Computed values

transition-state theory on optB88-vdW//r²SCAN+rVV10 (no better than guessing on published processes) predicts that the initial uptake of tricarbonyl(trimethylenemethane)ruthenium after the inhibitor bis(dimethylamino)dimethylsilane (100 Pa; a layer with a one-molecule gap in each cell wherever it stays) on bare Ru(0001) versus AlN(0001), with NH2 on three in four of the top Al atoms and NH3 on the rest (precursor at 10 Pa) (remark: r2SCAN+rVV10 missed its lab check on sticking probabilities; first steps on ideal surfaces, not a film's selectivity; this approach missed its lab check on selectivity; uptake on AlN may be too low; uptake on Ru(0001) may be too high) has a log10 of the relative uptake rate on Ru(0001) versus AlN at 150 °C of 16.9, a log10 of the relative uptake rate on Ru(0001) versus AlN at 250 °C of 14.4 and a log10 of the relative uptake rate on Ru(0001) versus AlN at 350 °C of 12.6.